DFT results

| crystal | space group | theory | average volume per atom [Å^3/atom] |
|---|---|---|---|
| NbV4Ga3 | Im-3m | DFT (r2SCAN) | 14.9 |